Computed values

compound  symmetry  functional  rigidity modulus [GPa]  elastic modulus [GPa]
Cr₄C₃  Cmmm  r2SCAN  144  347
HfGa₂Se₂S₂  P-3m1  r2SCAN  17  42
AlMn₂C  P6₃/mmc  r2SCAN  111  271
Zn₄Mg₅O₉  C2/m  r2SCAN  104  261
Fe₁₆Mn₆Ge₇  Fm-3m  r2SCAN  50  132
CuPt₄Ni  P3m1  r2SCAN  79  214
Zn₃Ge₇P₆  P-4m2  r2SCAN  55  133
SrNd2Ga2O7  P42/mnm  r2SCAN  75  194
AlBeZnAgTe₄  P222  r²SCAN+rVV10  23  60
Li21Pd16H21  I4/mmm  r2SCAN  35  89
Hf₁₄MgN₁₄Cl₁₄  R-3  r2SCAN  30  77
Ni₂₁Mo₂B₆  Fm-3m  r2SCAN  103  274